Relaxed structures from a DFT study of interstitial H at the Ga core of the 30° Shockley partial in GaP (F-43m)

They can include metastable forms and reference structures, such as a clean host or a free molecule. Learned potentials proposed many of the starting structures, and made any amorphous part.

The defect in the dipole's cell (Ga288HP288, charge -1), relaxed in r2SCAN:
577
Lattice="20.6184 -18.908 0.9328 19.5518 18.908 -0.8187 0 0 15.4207" pbc="T T T"
P 12.015 9.048 -0.344
Ga 27.622 9.828 -0.272
P 16.529 5.897 -0.174
Ga 25.441 6.672 -0.193
P 18.738 9.034 -0.156
P 25.409 9.031 -0.198
Ga 14.26 9.826 -0.223
P 14.287 12.191 -0.199
P 21.066 2.742 -0.066
Ga 16.595 3.54 -0.11
Ga 23.284 3.53 -0.09
P 23.219 5.889 -0.143
Ga 18.76 6.675 -0.143
Ga 20.967 9.816 -0.15
P 20.968 12.176 -0.117
Ga 16.529 12.972 -0.127
Ga 23.19 12.959 -0.143
P 23.213 15.32 -0.072
Ga 21.178 0.384 0.045
P 16.594 15.331 -0.045
Ga 18.835 16.134 -0.018
P 12.47 -0.442 0.141
Ga 14.625 0.397 0.053
Ga 25.827 -2.743 0.229
Ga 12.492 -2.81 0.279
P 28.169 -6.668 0.388
P 30.427 -3.447 0.387
Ga 10.314 -6.057 0.454
Ga 30.408 -5.831 0.48
P 10.344 -3.741 0.459
P 8.068 -6.736 0.573
Ga 5.864 -2.787 0.688
Ga 32.697 -2.699 0.822
P 5.909 -0.409 0.823
Ga 3.76 0.426 0.928
P 39.649 -0.407 1.058
Ga 37.444 0.396 1.114
P 32.872 -0.358 1.219
P 4.062 2.775 1.154
Ga 6.33 3.545 1.219
P 6.388 5.907 1.319
Ga 33.171 3.599 1.436
P 33.202 5.95 1.469
Ga 8.64 6.666 1.5
P 9.214 -0.601 1.617
P 10.985 2.698 1.625
P 30.955 2.886 1.605
Ga 28.763 6.728 1.62
P 28.742 9.077 1.635
Ga 10.894 9.864 1.558
Ga 13.212 3.532 1.733
P 13.16 5.894 1.659
P 26.557 5.904 1.726
Ga 15.399 6.679 1.739
P 15.385 9.041 1.718
Ga 24.301 9.811 1.739
P 17.72 2.747 1.841
P 24.403 2.748 1.84
Ga 26.615 3.541 1.779
P 19.878 5.888 1.792
Ga 22.102 6.671 1.782
P 22.077 9.03 1.774
Ga 17.622 9.822 1.77
P 17.637 12.182 1.803
P 24.294 12.17 1.766
Ga 19.868 12.97 1.822
P 28.886 -0.388 1.881
Ga 24.534 0.39 1.938
Ga 19.945 3.53 1.85
P 19.92 15.331 1.902
Ga 22.146 16.131 1.884
P 15.647 -0.4 2.034
P 22.321 -0.403 1.973
Ga 11.305 0.374 1.995
Ga 17.858 0.391 1.992
P 18.019 -16.144 2.113
Ga 20.238 -15.345 2.084
P 20.231 -3.544 2.107
Ga 15.775 -2.761 2.134
Ga 22.455 -2.76 2.11
P 20.308 -12.984 2.159
Ga 15.865 -12.186 2.221
Ga 22.533 -12.196 2.172
P 15.866 -9.828 2.246
P 22.551 -9.833 2.202
Ga 24.785 -9.05 2.245
Ga 18.085 -9.048 2.204
P 18.065 -6.687 2.188
P 24.778 -6.688 2.219
Ga 20.287 -5.904 2.172
P 13.571 -3.563 2.224
P 26.973 -3.533 2.198
Ga 29.206 -2.704 2.238
Ga 30.945 0.627 2.235
Ga 13.611 -5.926 2.267
Ga 27.014 -5.894 2.289
Ga 9.191 -2.89 2.312
P 29.28 -9.862 2.392
Ga 11.42 -9.075 2.378
P 11.402 -6.723 2.4
P 31.534 -6.664 2.442
Ga 6.957 -5.959 2.513
P 6.974 -3.606 2.562
Ga 7.216 0.392 2.631
Ga 33.787 -5.907 2.651
P 33.841 -3.547 2.733
Ga 36.108 -2.777 2.825
P 2.736 -0.407 2.861
Ga 0.538 0.404 2.916
P 36.345 -0.422 3.024
Ga 34.151 0.362 3.113
P 7.5 2.712 3.134
P 34.258 2.739 3.309
Ga 32.103 6.732 3.408
Ga 9.779 3.447 3.478
Ga 29.89 3.696 3.546
P 9.775 5.838 3.459
P 29.86 6.022 3.549
P 12.015 9.046 3.513
Ga 12.012 6.667 3.562
Ga 14.258 9.831 3.633
Ga 27.635 9.838 3.581
P 14.348 2.742 3.703
P 27.724 2.762 3.699
Ga 16.586 3.529 3.749
P 16.525 5.89 3.682
P 23.218 5.89 3.706
Ga 18.759 6.672 3.714
Ga 25.435 6.68 3.654
P 18.739 9.033 3.699
P 25.416 9.04 3.654
Ga 20.969 9.818 3.706
P 14.278 12.197 3.66
P 20.98 12.181 3.737
Ga 16.522 12.972 3.734
Ga 23.206 12.969 3.711
Ga 27.804 0.38 3.827
P 21.071 2.744 3.786
Ga 23.287 3.53 3.763
P 16.578 15.331 3.822
P 23.258 15.335 3.781
Ga 18.815 16.132 3.842
P 19 -0.403 3.911
P 25.605 -0.402 3.904
Ga 14.472 0.39 3.932
Ga 21.207 0.387 3.892
P 21.338 -16.137 4.007
Ga 23.573 -15.338 4.021
Ga 19.111 -2.761 4.026
P 12.229 -0.419 4.04
Ga 16.905 -15.353 4.055
P 16.984 -12.987 4.121
P 23.644 -12.978 4.106
Ga 19.195 -12.197 4.092
P 19.199 -9.833 4.129
Ga 21.424 -9.049 4.126
P 21.41 -6.688 4.109
Ga 16.948 -5.91 4.118
Ga 23.641 -5.906 4.132
P 16.898 -3.55 4.057
P 23.586 -3.548 4.06
Ga 12.439 -2.776 4.14
Ga 25.817 -2.752 4.092
Ga 25.884 -12.197 4.169
P 25.917 -9.83 4.187
Ga 14.755 -9.06 4.19
P 14.735 -6.701 4.178
P 28.172 -6.664 4.242
P 30.442 -3.441 4.237
P 12.54 -9.836 4.275
Ga 28.16 -9.041 4.292
Ga 10.266 -5.913 4.326
Ga 30.414 -5.827 4.332
P 10.222 -3.515 4.329
P 8.059 -6.715 4.426
Ga 5.937 -2.789 4.538
P 6.189 -0.421 4.633
Ga 32.735 -2.724 4.667
Ga 31.011 0.63 4.714
Ga 3.943 0.398 4.75
P 39.583 -0.407 4.93
Ga 37.381 0.402 4.999
P 4.092 2.761 5
P 33.065 -0.408 5.066
Ga 6.347 3.534 5.06
P 6.396 5.901 5.163
Ga 33.193 3.616 5.266
P 33.264 5.956 5.253
Ga 8.644 6.666 5.348
P 30.99 2.867 5.412
Ga 10.894 9.867 5.413
P 10.942 2.673 5.505
P 13.149 5.877 5.518
Ga 28.727 6.756 5.487
P 28.744 9.095 5.493
Ga 13.192 3.508 5.598
Ga 26.608 3.54 5.624
P 19.882 5.888 5.647
P 26.536 5.903 5.572
Ga 15.392 6.67 5.594
Ga 22.107 6.668 5.637
P 15.382 9.034 5.57
P 22.077 9.027 5.629
Ga 17.621 9.817 5.624
Ga 24.301 9.805 5.593
P 24.289 12.163 5.627
P 29.066 -0.338 5.728
P 17.726 2.746 5.692
P 24.395 2.747 5.696
Ga 19.949 3.529 5.703
P 17.639 12.178 5.655
Ga 19.871 12.969 5.672
P 19.926 15.331 5.747
Ga 22.152 16.136 5.724
P 15.669 -0.407 5.83
P 22.298 -0.406 5.844
Ga 17.873 0.39 5.812
Ga 24.502 0.389 5.818
Ga 20.226 -15.34 5.943
P 18.004 -16.139 5.972
P 20.295 -12.979 6.021
Ga 22.522 -12.189 6.032
P 18.064 -6.684 6.049
Ga 20.285 -5.904 6.031
P 13.573 -3.573 6.045
P 20.228 -3.545 5.969
Ga 15.775 -2.767 5.974
Ga 22.45 -2.762 5.969
Ga 11.175 0.363 6.045
Ga 15.895 -12.168 6.056
P 15.868 -9.817 6.113
P 22.551 -9.827 6.057
Ga 18.082 -9.043 6.063
Ga 24.786 -9.044 6.102
P 24.785 -6.68 6.074
Ga 13.611 -5.936 6.111
Ga 27.024 -5.882 6.142
P 26.995 -3.517 6.05
Ga 29.233 -2.671 6.085
P 29.281 -9.862 6.244
P 11.408 -6.752 6.196
Ga 11.453 -9.115 6.256
P 31.531 -6.662 6.299
Ga 6.953 -5.974 6.381
Ga 9.159 -2.891 6.378
Ga 33.782 -5.902 6.517
P 6.95 -3.624 6.457
P 33.828 -3.54 6.613
P 2.767 -0.4 6.65
Ga 36.091 -2.764 6.692
Ga 0.562 0.406 6.723
Ga 7.085 0.41 6.685
P 36.274 -0.404 6.921
Ga 34.066 0.429 7.043
P 7.462 2.739 7.011
P 9.156 -0.597 7.063
P 34.257 2.783 7.178
Ga 9.756 3.467 7.347
H 32.078 4.524 7.305
P 9.766 5.85 7.317
Ga 32.089 6.225 7.287
Ga 29.916 3.629 7.376
P 29.76 5.975 7.403
Ga 12.009 6.67 7.417
P 12.015 9.048 7.366
Ga 27.624 9.824 7.438
P 27.714 2.77 7.545
P 16.531 5.897 7.536
Ga 25.438 6.67 7.516
P 25.409 9.029 7.512
Ga 14.26 9.827 7.487
P 14.286 12.192 7.512
Ga 27.874 0.427 7.619
P 14.371 2.742 7.555
P 21.066 2.741 7.644
Ga 16.596 3.54 7.6
Ga 23.285 3.528 7.62
P 23.217 5.887 7.567
Ga 18.763 6.674 7.568
P 18.739 9.033 7.555
Ga 20.968 9.814 7.561
P 20.969 12.175 7.594
Ga 16.529 12.972 7.585
Ga 23.191 12.958 7.567
P 23.213 15.319 7.639
P 25.662 -0.397 7.73
P 16.594 15.332 7.667
Ga 18.834 16.135 7.692
P 18.961 -0.402 7.774
Ga 14.625 0.395 7.763
Ga 21.177 0.383 7.755
P 21.342 -16.137 7.854
Ga 16.909 -15.345 7.922
Ga 23.579 -15.342 7.865
P 16.88 -3.549 7.914
P 23.594 -3.544 7.912
Ga 19.095 -2.76 7.882
Ga 25.824 -2.746 7.939
P 12.47 -0.444 7.851
P 16.959 -12.977 7.992
P 23.647 -12.981 7.952
Ga 19.177 -12.195 7.958
Ga 25.889 -12.207 8.017
P 19.202 -9.831 7.984
P 25.917 -9.837 8.04
Ga 14.676 -9.087 8.043
Ga 21.426 -9.048 7.983
P 14.717 -6.713 8.034
P 21.415 -6.687 7.963
Ga 16.928 -5.914 7.974
Ga 23.644 -5.903 7.986
Ga 12.492 -2.813 7.989
P 12.525 -10 8.124
Ga 28.159 -9.045 8.146
P 28.169 -6.667 8.098
P 30.426 -3.444 8.097
Ga 10.323 -6.07 8.163
Ga 30.408 -5.828 8.19
P 10.346 -3.75 8.168
P 8.07 -6.739 8.283
Ga 5.865 -2.79 8.399
Ga 32.695 -2.688 8.535
P 5.909 -0.411 8.534
Ga 3.761 0.426 8.639
P 39.646 -0.405 8.769
Ga 37.44 0.4 8.826
P 32.871 -0.347 8.935
P 4.061 2.775 8.865
Ga 6.329 3.544 8.929
P 6.386 5.907 9.029
Ga 33.137 3.656 9.096
Ga 8.639 6.666 9.21
P 9.215 -0.604 9.326
P 10.985 2.697 9.335
P 30.939 2.891 9.327
P 33.258 5.99 9.292
Ga 28.72 6.751 9.342
Ga 10.894 9.865 9.268
Ga 13.212 3.532 9.443
P 13.161 5.894 9.368
P 26.534 5.9 9.448
Ga 15.4 6.679 9.449
P 15.385 9.041 9.427
P 28.747 9.092 9.351
Ga 24.302 9.809 9.448
Ga 26.615 3.535 9.48
P 19.88 5.888 9.503
Ga 22.106 6.67 9.495
P 22.078 9.029 9.485
Ga 17.622 9.821 9.48
P 17.637 12.183 9.514
P 24.295 12.168 9.477
Ga 19.868 12.97 9.532
P 28.886 -0.387 9.592
Ga 24.534 0.389 9.646
P 17.72 2.746 9.551
P 24.401 2.747 9.552
Ga 19.946 3.529 9.56
P 19.92 15.331 9.612
Ga 22.146 16.131 9.594
P 15.647 -0.402 9.744
P 22.32 -0.403 9.684
Ga 11.305 0.373 9.705
Ga 17.858 0.39 9.701
P 18.015 -16.14 9.83
Ga 20.233 -15.343 9.799
P 20.232 -3.542 9.818
Ga 15.773 -2.763 9.843
Ga 22.455 -2.759 9.819
P 20.3 -12.982 9.874
Ga 22.527 -12.196 9.884
P 15.87 -9.807 9.95
P 22.55 -9.834 9.913
Ga 18.084 -9.038 9.912
P 18.068 -6.68 9.898
P 24.777 -6.688 9.93
Ga 20.288 -5.9 9.882
P 13.57 -3.568 9.933
P 26.972 -3.534 9.908
Ga 29.204 -2.702 9.948
Ga 15.89 -12.156 9.952
Ga 11.452 -9.113 10.022
Ga 24.784 -9.051 9.956
Ga 13.606 -5.933 9.967
Ga 27.013 -5.894 9.999
Ga 9.192 -2.894 10.018
Ga 30.939 0.639 9.951
P 29.28 -9.862 10.102
P 11.405 -6.748 10.107
P 31.533 -6.663 10.152
Ga 6.96 -5.962 10.222
P 6.975 -3.608 10.273
Ga 7.217 0.391 10.34
Ga 33.786 -5.905 10.361
P 33.839 -3.545 10.442
Ga 36.104 -2.773 10.535
P 2.736 -0.407 10.571
Ga 0.537 0.405 10.626
P 36.339 -0.417 10.734
Ga 34.147 0.38 10.835
P 7.501 2.711 10.844
P 34.236 2.758 11.009
Ga 9.779 3.447 11.188
P 9.775 5.837 11.169
Ga 32.099 6.748 11.171
P 12.015 9.046 11.222
Ga 29.884 3.701 11.258
P 29.856 6.027 11.251
Ga 12.013 6.667 11.271
Ga 14.258 9.831 11.343
Ga 27.635 9.839 11.288
P 14.348 2.742 11.413
P 27.721 2.763 11.41
P 16.525 5.89 11.392
P 23.217 5.89 11.425
Ga 18.759 6.672 11.424
Ga 25.433 6.68 11.375
P 18.74 9.033 11.409
P 25.416 9.04 11.367
Ga 20.97 9.818 11.416
P 14.278 12.197 11.369
P 20.98 12.181 11.447
Ga 16.521 12.973 11.443
Ga 23.206 12.968 11.42
Ga 27.803 0.381 11.536
P 21.07 2.744 11.498
Ga 16.586 3.529 11.459
Ga 23.286 3.53 11.473
P 16.577 15.333 11.531
P 23.258 15.335 11.49
P 19 -0.402 11.621
P 25.605 -0.402 11.614
Ga 14.472 0.39 11.642
Ga 21.207 0.387 11.601
Ga 18.815 16.132 11.552
P 21.337 -16.137 11.72
Ga 23.572 -15.339 11.732
Ga 19.111 -2.76 11.736
P 12.229 -0.419 11.75
Ga 16.888 -15.352 11.771
P 23.644 -12.978 11.815
Ga 19.194 -12.197 11.817
P 19.199 -9.832 11.837
Ga 21.424 -9.048 11.837
P 21.41 -6.687 11.819
Ga 16.948 -5.908 11.827
Ga 23.641 -5.906 11.843
P 16.898 -3.549 11.767
P 23.586 -3.548 11.77
Ga 12.439 -2.776 11.847
Ga 25.817 -2.751 11.802
P 16.982 -12.985 11.852
Ga 25.884 -12.197 11.879
P 25.917 -9.83 11.897
Ga 14.755 -9.056 11.893
P 14.735 -6.697 11.885
P 30.441 -3.441 11.948
P 12.535 -9.824 11.979
Ga 28.16 -9.042 12.002
P 28.172 -6.664 11.952
Ga 10.266 -5.912 12.017
Ga 30.413 -5.827 12.042
P 10.222 -3.515 12.037
P 8.06 -6.714 12.14
Ga 5.938 -2.79 12.247
P 6.19 -0.421 12.343
Ga 32.733 -2.727 12.377
Ga 31.011 0.627 12.431
Ga 3.943 0.398 12.46
P 39.582 -0.407 12.64
Ga 37.38 0.401 12.707
P 4.094 2.761 12.71
P 33.064 -0.412 12.779
Ga 6.349 3.534 12.769
P 6.398 5.901 12.872
Ga 33.192 3.604 12.967
P 30.99 2.873 13.134
P 33.209 5.954 13.06
Ga 8.645 6.666 13.058
Ga 10.894 9.866 13.123
P 10.942 2.673 13.215
P 13.148 5.877 13.228
Ga 28.756 6.737 13.201
P 28.739 9.084 13.208
Ga 13.192 3.508 13.308
Ga 26.604 3.546 13.324
P 26.552 5.908 13.293
Ga 15.391 6.67 13.304
P 15.382 9.034 13.28
P 22.076 9.028 13.34
Ga 17.62 9.817 13.333
Ga 24.3 9.807 13.303
P 24.289 12.164 13.338
P 29.065 -0.338 13.439
P 17.725 2.747 13.403
P 24.394 2.748 13.408
Ga 19.949 3.53 13.414
P 19.88 5.888 13.359
Ga 22.103 6.669 13.351
P 17.639 12.178 13.364
Ga 19.871 12.969 13.382
Ga 22.153 16.136 13.434
P 15.669 -0.405 13.541
Ga 17.873 0.391 13.523
Ga 24.502 0.389 13.527
P 19.926 15.331 13.456
P 22.298 -0.405 13.554
P 17.999 -16.14 13.683
Ga 20.223 -15.342 13.655
P 20.303 -12.981 13.735
Ga 22.529 -12.189 13.744
Ga 20.285 -5.905 13.741
P 20.228 -3.545 13.679
Ga 15.777 -2.764 13.683
Ga 22.451 -2.761 13.679
Ga 15.869 -12.182 13.785
P 15.868 -9.825 13.815
P 22.552 -9.827 13.768
Ga 18.086 -9.047 13.77
Ga 24.787 -9.043 13.813
P 18.063 -6.686 13.758
P 24.785 -6.679 13.785
Ga 13.615 -5.928 13.813
P 13.574 -3.567 13.755
P 26.995 -3.516 13.76
Ga 29.234 -2.672 13.796
Ga 11.175 0.364 13.755
Ga 11.417 -9.072 13.905
P 11.403 -6.723 13.905
Ga 27.024 -5.881 13.853
P 29.282 -9.862 13.954
P 31.531 -6.663 14.009
Ga 6.952 -5.97 14.091
Ga 9.159 -2.889 14.085
Ga 33.783 -5.905 14.226
P 6.95 -3.622 14.168
P 33.828 -3.545 14.321
Ga 36.089 -2.763 14.402
P 2.769 -0.4 14.36
Ga 0.564 0.404 14.432
Ga 7.085 0.411 14.395
P 36.273 -0.401 14.632
P 7.463 2.74 14.721
P 9.156 -0.595 14.773
Ga 34.061 0.423 14.752
P 34.236 2.786 14.891
P 9.766 5.85 15.027
Ga 32.091 6.724 14.992
Ga 9.757 3.467 15.057
Ga 29.897 3.593 15.091
P 29.871 5.953 15.1
Ga 12.009 6.67 15.127
Ga 27.878 0.424 15.329
P 14.37 2.743 15.266
P 27.708 2.777 15.253
P 25.663 -0.391 15.441
P 18.962 -0.4 15.484
P 21.346 -16.139 15.563
Ga 16.903 -15.347 15.632
Ga 23.582 -15.342 15.574
P 16.882 -3.545 15.625
P 23.595 -3.542 15.623
Ga 19.098 -2.758 15.593
P 16.966 -12.983 15.7
P 23.653 -12.981 15.662
Ga 19.185 -12.195 15.667
Ga 25.893 -12.206 15.727
P 19.202 -9.833 15.694
Ga 21.428 -9.048 15.693
P 14.721 -6.692 15.745
P 21.415 -6.686 15.674
Ga 16.939 -5.907 15.684
Ga 23.646 -5.902 15.697
P 12.522 -9.824 15.835
P 25.918 -9.837 15.75
Ga 14.745 -9.054 15.752
Ga 28.16 -9.046 15.856
